{"compound": "LiRaAgAs2", "space_group": "I-4m2", "system": "(100)-oriented surface, 9.2 Å thick film", "method": "r²SCAN", "surface energy [J/m²]": 0.8}